Within r2SCAN+D3(BJ), ZrSnS₃Se (Pmn2₁) is found to have a mean electron effective mass of 0.50 electron masses.